{"formula": "CuMg4Pt", "sg": "I422, no. 97", "xc": "PET-MAD-S 1.6 (machine-learned potential)", "remark": "without LO-TO splitting", "ω_max(Γ) [cm⁻¹]": 278}
{"formula": "CuBC4N4", "sg": "P-43m", "case": "-1.2% biaxial strain in the (111) plane", "xc": "N12", "remark": "without LO-TO splitting", "ω_max(Γ) [cm⁻¹]": 2370}